First-principles data

| Formula | Space group | Method | Result |
|---|---|---|---|
| Au<sub>2</sub>PtSc | I-4m2, tetragonal | r²SCAN | field gradient Vzz (Pt) -1.23 ×10²¹ V/m²; field gradient's asymmetry (Pt) 0.00 |
| PtTi<sub>2</sub>Zn | I4/mmm, tetragonal | r²SCAN | field gradient Vzz (Pt) -27.3 ×10²¹ V/m²; field gradient's asymmetry (Pt) 0.00 |
| AuBiSn<sub>2</sub> | Cmcm, orthorhombic | r2SCAN+rVV10 | field gradient Vzz (Au) -14.9 ×10²¹ V/m²; field gradient's asymmetry (Au) 0.80; quadrupole coupling size (Au) 197 MHz; highest NQR line (Au) 108 MHz |
| Cd<sub>3</sub>HgTe<sub>4</sub> | P-4m2, tetragonal | r2SCAN+rVV10 | field gradient Vzz (Hg) -0.41 ×10²¹ V/m²; field gradient's asymmetry (Hg) 0.00; quadrupole coupling size (Hg) 3.84 MHz; highest NQR line (Hg) 1.92 MHz |
| In<sub>2</sub>La<sub>6</sub>Zn | P-62m, hexagonal | r²SCAN | field gradient Vzz (Zn) 4.66 ×10²¹ V/m²; field gradient's asymmetry (Zn) 0.02; quadrupole coupling size (Zn) 13.8 MHz; highest NQR line (Zn) 4.13 MHz; field gradient Vzz (In) 17.4 ×10²¹ V/m²; field gradient's asymmetry (In) 0.07 |
| NaSrAuSe2 | P2/c | r2SCAN+rVV10 | field gradient Vzz (Au) -50.6 ×10²¹ V/m²; field gradient's asymmetry (Au) 0.06; quadrupole coupling size (Au) 669 MHz; highest NQR line (Au) 335 MHz |
| CoGaIr<sub>2</sub> | P4/mmm, tetragonal | r²SCAN | field gradient Vzz (Ir) -0.64 ×10²¹ V/m²; field gradient's asymmetry (Ir) 0.00; quadrupole coupling size (Ir) 12.7 MHz; highest NQR line (Ir) 6.33 MHz; field gradient Vzz (Co) -3.53 ×10²¹ V/m² |
| CsAuSiS3 | C2/m | r2SCAN+rVV10 | field gradient Vzz (Au) -57.9 ×10²¹ V/m²; field gradient's asymmetry (Au) 0.01 |
| AuGe<sub>13</sub>PSi<sub>17</sub> | P1, triclinic | r²SCAN | field gradient Vzz (Au) 54.2 ×10²¹ V/m²; field gradient's asymmetry (Au) 0.10; quadrupole coupling size (Au) 717 MHz; highest NQR line (Au) 359 MHz |
| TaPd2Pt | I-4m2 | r²SCAN | field gradient Vzz (Pt) -2.12 ×10²¹ V/m²; field gradient's asymmetry (Pt) 0.00 |
| CoIrPtTi | Pmmm, orthorhombic | r²SCAN | field gradient Vzz (Pt) 17.9 ×10²¹ V/m²; field gradient's asymmetry (Pt) 0.14 |
| GaIr<sub>2</sub>Sr<sub>2</sub>Zn | Ibam, orthorhombic | r²SCAN | field gradient Vzz (Ir) 1.76 ×10²¹ V/m²; field gradient's asymmetry (Ir) 0.96 |